CsCuO [Cmcm, no. 63] / r2SCAN+rVV10 / density: 4.75 g/cm³ / cohesive energy of the solid: 3.61 eV per atom
Li3Pt2H3 [I4/mmm, no. 139] / r2SCAN meta-GGA / magnetization M: 0.0 μB per atom